Computed values

With PET-OMat-S (machine-learned potential), we obtain for Co₂FeMnNi₄ (P4̄m2) an elastic tensor component C44 of 136.8 GPa.